DFT results

Mg substituting for Hf paired with Nb substituting for Hf in monoclinic HfO2 (charge -2, spin 1/2, about C1 symmetry, nucleus: Hf with 7 O at 1.99 to 2.28 Å, 3.38 Å from the atom with the most spin) was studied in r²SCAN on HSE06 geometries (remark: hardly checked against measurements for such a metal; the isotropic part lacks core polarization), where its A_iso(¹⁷⁷Hf) equals 28.5 MHz and its ¹⁷⁷Hf dipolar HFC A_dip (A∥ = A_iso + 2A_dip) equals 0.49 MHz.